Calculated properties

1T-TiSe2 (space group P-3m1), sheet, 4 layers; PBE+D3(BJ); mean distance to the nearest neighbour: 2.542 Å; height between the outermost atoms: 20.86 Å; mean spacing of the layers: 5.909 Å
InTe (space group R3m), sheet, 2 layers; PBE+D3(BJ); mean distance to the nearest neighbour: 2.825 Å; height between the outermost atoms: 14.29 Å; mean spacing of the layers: 8.701 Å
cubic YP (yttrium phosphide) (space group Fm-3m), (0 0 1) surface, 16.8 Å thick; PBEsol; mean distance to the nearest neighbour: 2.773 Å; distance between the film's outermost nuclei: 14.11 Å; shortest distance between two atoms: 2.720 Å
monoclinic SnSTe (space group Pm), two-dimensional structure, 2 monolayers; PBE+D3(BJ); mean distance to the nearest neighbour: 2.724 Å; height between the outermost atoms: 22.04 Å; mean spacing of the layers: 12.33 Å